compound, system, functional, Bader charge on the reacting Ti atom in the transition state [e]
anatase TiO2(001) ALD starting surface with 4.7 terminal hydroxyls (OH) per nm², "reaction O-H* + O-Ti(OtBu)3* → (O)2Ti(OtBu)2* + tBuOH (later ligand exchange; following O-H* + Ti(OtBu)4 → O-Ti(OtBu)3* + tBuOH; the grafted Ti is bonded to one O and one OH of the surface), 1.28 nm² slab cell", r2SCAN+rVV10, 2.31